When SrAuGa6 (P4/mmm) is calculated with r2SCAN, the bulk modulus B is 67 GPa.